Simulation summary

compound	space group	case	method	electronic DOS in a window of about ±0.2 eV centered on the Fermi energy [states/eV per atom]	E_strain [meV atom⁻¹]	average in-plane stress (σxx + σyy)/2 (tensile > 0) [GPa]
theta-TaN	P-6m2, #187	biaxial ε∥ = -1.2%, (10-10) plane	DFT (r2SCAN)	0.022	8.209	-10.44